{"formula": "tin germanide SnGe", "sg": "P3m1", "xc": "GFN1-xTB (tight binding)", "mean atomic volume [Å^3/atom]": 28.3}
{"formula": "barium strontium ruthenium phosphide BaSrRu4P4", "sg": "Cmmm", "xc": "AM05", "DOS within ~0.4 eV of E_F [states/eV per atom]": 0.360}
{"formula": "InAl4PAs4", "sg": "R3m", "case": "uniaxial strain ε = -1.5% along [0001]", "xc": "OFR2", "calculated lowest direct bandgap [eV]": 1.373}
{"formula": "RbAgMgCl4", "sg": "I4mm", "case": "on the lattice of RbKMgCl4", "xc": "r2SCAN", "average nearest-neighbor distance ⟨d_NN⟩ [Å]": 2.552, "avg. NN distance at the Ag site (9 neighbors) [Å]": 3.416}